DFT results

SiO$_{2}$(101) (α-cristobalite, 4.9 single silanols/nm²), band of the O-H stretch of weakly hydrogen-bonded OH bonded to Si (one mode per cell) at the reacting site before the step O-SiMe3* + GaMe3 → O-GaMe2* + SiMe4 (earlier: SiMe3(NMe2) binds at O-H and loses NMe2 as HNMe2), 1.6 nm² supercell
functional: rev-vdW-DF2
remark: such values missed their lab check in r2SCAN+rVV10
harmonic wavenumber: 3618 cm-1